DFT results

At the r2SCAN+rVV10 level, the reaction Si-CH3 + NH3 → Si-NH2 + CH4 of one molecule with one Si-CH3 bond in OSG network (SiCOH) of composition Si$_{27}$C$_{18}$O$_{45}$H$_{54}$ with 1.5 silicon atoms per CH3 group (final state of the reaction at one representative bond, initial d(Si–C) = 1.84 Å, attacked Si bound to 3 O + 1 C, leaving C to 3 H + 1 Si, initial angles to the bond at C = 109°, 111°, 113°) (remark: the glass is a bond-switching model) shows a Si–N distance (attacked atom to the molecule's N) of 1.69 Å.
At the ωB97M-V without VV10//ωB97X-D3(BJ) level, gaseous CuF(vtms) (name: fluoro(vinyltrimethylsilane)copper) (remark: not checked against measurements) shows an orientationally averaged static electronic polarizability of 16.0 Å³.
According to r2SCAN on r2SCAN+rVV10 geometries, intact adsorbed MgCp2 on bare CoSi$_2$(111) slab whose topmost trilayer is Si–Co–Si (θ = 0.91 nm⁻²) (remark: partly dissociated, with a bond stretched by over 18%) has a work function with the adsorbate present of 3.77 eV.
At the r²SCAN level, an O atom (bonded to 1 In and 2 Zn at 1.85 to 2.08 Å) in InGaZnO$_4$ in a low-density amorphous state at 4.75 g/cm³ (melt-quench model no. 2, without defects) (remark: such values missed their lab check; a learned potential made the glass) shows a ¹⁷O quadrupole coupling C_Q (eQV_zz/h) of 5.76 MHz and a η (EFG) of 0.37.